DFT results

Formula, Space group, Case, Functional, Result, observed
BaPb3Se4, Pm-3m, -, PBEsol, enthalpy of formation -0.89 eV atom⁻¹, -
2H-zinc monosulfide, -, +1.6% biaxial strain in the (0001) plane, GW (G₀W₀@PBE), calculated bandgap 3.39 eV, "unstrained ZnS (2H, P63mc): band gap 3.91 eV (2 K, gap at Gamma)"